First-principles data

Q: What does r²SCAN+rVV10 give for the (10-1) surface of Ca3Al2P4 (C2/c)?
A: The depth of the conduction band minimum below the vacuum level in semilocal DFT is 2.63 eV and the semilocal IP is 4.13 eV.

Task: estimate the r²SCAN+rVV10 result for the (103) surface of Ba5Bi5O13 (C2).
Answer: depth of the conduction band minimum below the vacuum level in semilocal DFT 3.39 eV and semilocal IP 3.79 eV

Q: What does r²SCAN give for the (001) face of CaFe2O4-type strontium indate?
A: The depth of the conduction band minimum below the vacuum level in semilocal DFT is 3.37 eV and the semilocal IP is 6.00 eV.

Task: estimate the r²SCAN result for the (010) face of monoclinic TmCuW$_2$O$_8$ (P2/c, #13) (remark: 4f levels left out).
Answer: depth of the conduction band minimum below the vacuum level in semilocal DFT 3.85 eV and semilocal IP 5.11 eV

Task: estimate the r²SCAN+rVV10 result for the (001) face of orthorhombic AlSiP$_3$ (Pnma, #62).
Answer: depth of the conduction band minimum below the vacuum level in semilocal DFT 4.70 eV and semilocal IP 5.17 eV

Task: estimate the r²SCAN result for the (100) surface of NaAlO2 (Pna21) (remark: about 0.5 eV less on a face of like energy).
Answer: depth of the conduction band minimum below the vacuum level in semilocal DFT 1.75 eV and semilocal IP 6.38 eV

Q: What does r²SCAN give for the (10$\bar{1}$0) face of hexagonal InAlO$_3$ (P6$_3$/mmc, #194)?
A: The depth of the conduction band minimum below the vacuum level in semilocal DFT is 3.16 eV and the semilocal IP is 6.25 eV.

Task: estimate the r²SCAN result for the (101) surface of Sr2ZrO4 (Pbam).
Answer: depth of the conduction band minimum below the vacuum level in semilocal DFT 0.54 eV and semilocal IP 4.62 eV

Q: What does r²SCAN+rVV10 give for the (10$\bar{1}$) face of triclinic AgHg$_3$Cl$_8$ (P$\bar{1}$, #2)?
A: The depth of the conduction band minimum below the vacuum level in semilocal DFT is 6.74 eV and the semilocal IP is 7.41 eV.

Task: estimate the r²SCAN+rVV10 result for the (001) face of stannite-type CZTS.
Answer: depth of the conduction band minimum below the vacuum level in semilocal DFT 4.52 eV and semilocal IP 4.87 eV
Experiment gives Cu2ZnSnS4 (I-4) an ionisation energy of 5.28 eV (single crystal, XPS).

Q: What does r²SCAN+rVV10 give for the (010) face of monoclinic Cd$_3$Te$_2$Se (Cc, #9)?
A: The depth of the conduction band minimum below the vacuum level in semilocal DFT is 4.44 eV and the semilocal IP is 5.57 eV.

Task: estimate the r²SCAN+rVV10 result for the (001) face of tetragonal Bi$_2$OSe$_2$ (P4/nmm, #129).
Answer: depth of the conduction band minimum below the vacuum level in semilocal DFT 4.45 eV and semilocal IP 5.34 eV

Task: estimate the r²SCAN+rVV10 result for the (0001) face of trigonal CdI (P$\bar{3}$m1, #164).
Answer: depth of the conduction band minimum below the vacuum level in semilocal DFT 3.74 eV and semilocal IP 5.76 eV

Task: estimate the r²SCAN+rVV10 result for the (010) face of orthorhombic CdGaSbTe (Pmn2$_1$, #31).
Answer: depth of the conduction band minimum below the vacuum level in semilocal DFT 4.10 eV and semilocal IP 4.80 eV

Q: What does r²SCAN give for the (010) face of triclinic Hg$_2$OBr$_2$ (P$\bar{1}$, #2)?
A: The depth of the conduction band minimum below the vacuum level in semilocal DFT is 4.90 eV and the semilocal IP is 7.21 eV.

Q: What does r²SCAN+rVV10 give for the (111) surface of PbCu2O2 (C2/c) (remark: about 0.4 eV less on a face of like energy)?
A: The depth of the conduction band minimum below the vacuum level in semilocal DFT is 3.87 eV and the semilocal IP is 4.62 eV.

Task: estimate the r²SCAN+rVV10 result for the (100) face of orthorhombic Sr$_2$CuF$_6$ (Cmce, #64).
Answer: depth of the conduction band minimum below the vacuum level in semilocal DFT 5.32 eV and semilocal IP 7.89 eV

Task: estimate the r²SCAN+rVV10 result for the (0001) surface of K2PbCr2O8 (R-3m).
Answer: depth of the conduction band minimum below the vacuum level in semilocal DFT 2.33 eV and semilocal IP 4.98 eV

Task: estimate the r²SCAN+rVV10 result for the (010) surface of MoAs2O6 (Aea2).
Answer: depth of the conduction band minimum below the vacuum level in semilocal DFT 5.64 eV and semilocal IP 7.49 eV

Q: What does r²SCAN+rVV10 give for the (010) surface of BiCd2O2(AsO4) (Cmc21)?
A: The depth of the conduction band minimum below the vacuum level in semilocal DFT is 4.24 eV and the semilocal IP is 6.73 eV.

Task: estimate the r²SCAN+rVV10 result for the (010) face of orthorhombic sodium ditungstate (Cmc2$_1$, #36).
Answer: depth of the conduction band minimum below the vacuum level in semilocal DFT 4.17 eV and semilocal IP 6.79 eV

Q: What does r²SCAN+rVV10 give for the (11$\bar{1}$) face of monoclinic ScIn$_3$N$_4$ (Cm, #8) (remark: from the mean of two faces 0.8 eV apart)?
A: The depth of the conduction band minimum below the vacuum level in semilocal DFT is 4.12 eV and the semilocal IP is 5.17 eV.

Task: estimate the r²SCAN+rVV10 result for the (11$\bar{2}$0) face of hexagonal Cs$_3$Te$_2$S (P$\bar{6}$2m, #189) (remark: about 0.7 eV more on a face of like energy).
Answer: depth of the conduction band minimum below the vacuum level in semilocal DFT 1.96 eV and semilocal IP 2.82 eV

Task: estimate the r²SCAN+rVV10 result for the (100) face of olivine-type cadmium orthogermanate (Pnma, #62).
Answer: depth of the conduction band minimum below the vacuum level in semilocal DFT 4.51 eV and semilocal IP 6.22 eV